* FeCo₂Pt (P4/mmm): DFT-PBE largest atomic moment 2.85 μB, magnetisation 1.53 T, size of the spin polarisation at Fermi level 63 %, lead of parallel spins over the best other order 110 meV per magnetic atom
* cubic PbMoO₃: DFT-r2SCAN largest atomic moment 0.84 μB, magnetisation 0.00 T, size of the spin polarisation at Fermi level 0.0 %
* Ni3O4 (Pbam): r2SCAN+U largest atomic moment 1.62 μB, magnetisation 0.00 T, lead of parallel spins over the best other order -24 meV per magnetic atom
* MgTi₂Se₄ (Fd3̄m): DFT-r2SCAN largest atomic moment 0.87 μB, size of the spin polarisation at Fermi level 100 %
* Na₂RuNbO₆ (R3̄): DFT-r2SCAN largest atomic moment 1.40 μB, magnetisation 0.00 T, lead of parallel spins over the best other order -337 meV per magnetic atom
* CrUS₃ (Pnma): DFT-r2SCAN largest atomic moment 3.13 μB, magnetisation 0.71 T, size of the spin polarisation at Fermi level 100 %, lead of parallel spins over the best other order 15 meV per magnetic atom
* Sr2MnTcO6 (R-3): DFT-r2SCAN largest atomic moment 2.33 μB, magnetisation 0.01 T, size of the spin polarisation at Fermi level 36 %, lead of parallel spins over the best other order -172 meV per magnetic atom
* K₂BiFeO₆ (Fm3̄m): DFT-r2SCAN largest atomic moment 2.63 μB, magnetisation 0.37 T, size of the spin polarisation at Fermi level 68 %, lead of parallel spins over the best other order 6.9 meV per magnetic atom
* K₂RuSbO₆ (R3): DFT-r2SCAN largest atomic moment 1.57 μB, magnetisation 0.00 T, lead of parallel spins over the best other order -18 meV per magnetic atom
* Rb₂MnPdF₆ (Fm3̄m): DFT-r2SCAN largest atomic moment 3.94 μB, magnetisation 0.23 T, lead of parallel spins over the best other order -221.1 meV per magnetic atom
* GdNi5 (P6/mmm): DFT-r2SCAN largest atomic moment 7.09 μB, magnetisation 0.76 T, size of the spin polarisation at Fermi level 56 %, lead of parallel spins over the best other order -18.3 meV per magnetic atom [experiment: saturation moment per atom 1.02 μB (CaCu5 type)]
* Co₂MnF₆ (Cm): r2SCAN+U largest atomic moment 4.25 μB, magnetisation 0.52 T, lead of parallel spins over the best other order -11.9 meV per magnetic atom